First-principles data

m-hafnium oxide, gold interstitial (Au_i), total magnetic moment 1 μB for q = 0 and 0 μB for q = -1
functional: r2SCAN meta-GGA
remark: one charge is never the lowest (negative U); one vibration describes it poorly; the host also self-traps holes; such barriers missed their lab check, and real ones can be far lower
classical capture barrier from the configuration-coordinate curves (hole capture at charge -1): 0.79 eV
Marcus capture barrier (hole capture at charge -1): 0.37 eV

wurtzite gallium nitride (P63mc), gallium self-interstitial (Ga_i), total magnetic moment 0 μB for q = +3 and 1 μB for q = +2
functional: r2SCAN meta-GGA
remark: such barriers missed their lab check, and real ones can be far lower
classical capture barrier from the configuration-coordinate curves (hole capture at charge +2): 0.18 eV

4H-silicon carbide, carbon vacancy (V_C), C site with quasi-cubic stacking, spin magnetic moments of 1 μB in the +1 charge state and 0 μB in the 0 charge state, with the 0 state in a metastable atomic configuration
functional: HISS
remark: a lower electronic state was found; from an extrapolated curve; such barriers missed their lab check, and real ones can be far lower
classical capture barrier from the configuration-coordinate curves (electron capture at charge +1): 0.32 eV

corundum (alumina), rhodium incorporated on the aluminum sublattice (Rh_Al), total magnetic moment 1 μB for q = +1 and 0 μB for q = 0
functional: DD-r2SCAN
remark: such barriers missed their lab check, and real ones can be far lower
classical capture barrier from the configuration-coordinate curves (hole capture at charge 0): 0.55 eV
Marcus capture barrier (hole capture at charge 0): 0.51 eV

β-silicon nitride (P63/m), iron interstitial (Fe_i), M_tot = 3 μ_B at q = -1, M_tot = 2 μ_B at q = -2, metastable state at q = -1
functional: HISS
remark: a lower electronic state was found; the carrier changes its orbital on the way; one vibration describes it poorly; from an extrapolated curve; such barriers missed their lab check, and real ones can be far lower
classical capture barrier from the configuration-coordinate curves (electron capture at charge -1): 0.03 eV

beta-gallium oxide (C2/m), gallium vacancy (V_Ga), Ga site surrounded by 4 O atoms averaging 1.84 Å away, m_tot(q = -1) = 2 μB, m_tot(q = -2) = 1 μB, q = -1 not in its ground-state configuration
functional: DD-r2SCAN
remark: one charge is never the lowest (negative U); from an extrapolated curve; such barriers missed their lab check, and real ones can be far lower
classical capture barrier from the configuration-coordinate curves (electron capture at charge -1): 0.53 eV

diamond cubic silicon, hydrogen–antimony complex (H_i–Sb_Si), total magnetic moment 0 μB for q = +2 and 1 μB for q = +1
functional: r2SCAN meta-GGA
remark: one charge is never the lowest (negative U); the pair isn't bound at some charges; from an extrapolated curve; such barriers missed their lab check, and real ones can be far lower
classical capture barrier from the configuration-coordinate curves (electron capture at charge +2): 0.63 eV

HfZrO4 (Pc), Y on Hf's site, net spin 1 μB at charge 0 and 0 μB at charge -1
functional: HSE06 hybrid DFT
remark: the same atoms are lower as another defect; the host also self-traps holes; from an extrapolated curve; such barriers missed their lab check, and real ones can be far lower
classical capture barrier from the configuration-coordinate curves (hole capture at charge -1): 0.06 eV
Marcus capture barrier (hole capture at charge -1): 0.08 eV

low quartz (silica), mercury incorporated on the silicon sublattice (Hg_Si), total magnetic moment 1 μB for q = +1 and 0 μB for q = 0
functional: DD-r2SCAN
remark: it has rearranged away from the named sites; the same atoms are lower as another defect; from an extrapolated curve; such barriers missed their lab check, and real ones can be far lower
classical capture barrier from the configuration-coordinate curves (hole capture at charge 0): 0.33 eV

InGaZnO4 (IGZO) (P2/m), vacancy–vacancy complex (V_Zn–V_O), ordered-cation model, O site with local environment Ga×2, Zn×2, mean 1.99 Å, N↑ − N↓ equivalent to 1 μB at q = +1 and 0 μB at q = 0
functional: DD-r2SCAN
remark: one charge is never the lowest (negative U); the carrier changes its orbital on the way; such barriers missed their lab check, and real ones can be far lower
classical capture barrier from the configuration-coordinate curves (electron capture at charge +1): 0.53 eV
Marcus capture barrier (electron capture at charge +1): 0.70 eV
Marcus capture barrier (hole capture at charge 0): 0.00 eV

zinc blende SiGe, vanadium interstitial, alloy with ordered site occupancy, spin-only moment 3 μ_B at charge state +2, 4 μ_B at charge state +1
functional: r2SCAN meta-GGA
remark: such barriers missed their lab check, and real ones can be far lower
classical capture barrier from the configuration-coordinate curves (hole capture at charge +1): 1.13 eV
Marcus capture barrier (hole capture at charge +1): 1.04 eV

baddeleyite (zirconia), mercury incorporated on the zirconium sublattice (Hg_Zr), total magnetic moment 1 μB for q = -3 and 0 μB for q = -4
functional: HSE06 hybrid DFT
remark: one charge is never the lowest (negative U); it has rearranged away from the named sites; the host also self-traps holes; such barriers missed their lab check, and real ones can be far lower
classical capture barrier from the configuration-coordinate curves (hole capture at charge -4): 2.15 eV
Marcus capture barrier (hole capture at charge -4): 0.93 eV

rutile TiO2 (P42/mnm), Ag on Ti's site, net spin 1 μB at charge 0 and 0 μB at charge -1, in a metastable form at charge 0
functional: DD-r2SCAN
remark: the spin is unsure; depends on the cell's size; the host also self-traps holes; from an extrapolated curve; such barriers missed their lab check, and real ones can be far lower
classical capture barrier from the configuration-coordinate curves (hole capture at charge -1): 0.00 eV

wurtzite aluminum nitride (P63mc), vacancy–yttrium complex (V_Al–Y_Al), M_tot = 1 μ_B at q = -2, M_tot = 0 μ_B at q = -3, metastable state at q = -3
functional: r2SCAN meta-GGA
remark: such barriers missed their lab check, and real ones can be far lower
classical capture barrier from the configuration-coordinate curves (electron capture at charge -2): 1.45 eV
Marcus capture barrier (electron capture at charge -2): 0.80 eV
Marcus capture barrier (hole capture at charge -3): 0.75 eV

bixbyite In2O3 (Ia-3), Ni on In's site, on the In site with 6 O neighbours at a mean 2.18 Å, net spin 0 μB at charge +1 and 1 μB at charge 0
functional: HISS
remark: a lower electronic state was found; from an extrapolated curve; such barriers missed their lab check, and real ones can be far lower
classical capture barrier from the configuration-coordinate curves (electron capture at charge +1): 0.41 eV

wurtzite ZnO (P63mc), interstitial N, net spin 1 μB at charge +2 and 2 μB at charge +1, in a metastable form at charge +2
functional: HISS
remark: one charge is never the lowest (negative U); such barriers missed their lab check, and real ones can be far lower
classical capture barrier from the configuration-coordinate curves (hole capture at charge +1): 0.21 eV